Calculated properties

reactant complex of the gas-phase oxygen transfer Ir(C2H4)(acac) + N2O → IrO(C2H4)(acac) + N2, singlet; acac: acetylacetonate | ωB97X-D3(BJ) | molar entropy at 298 K and 1 bar referenced to the isolated reactants: -163.2 J/(mol K) | r(Ir-N) for the shorter additional inter-reactant bond: 1.94 Å | Ir–N Mayer bond order (shorter extra bond linking the reactants): 0.69 | r(Ir-N) for the longer additional inter-reactant bond: 3.05 Å | Ir–N Mayer bond order (longer extra bond linking the reactants): 0.12 | q_Hirshfeld (first reactant fragment): -0.06 e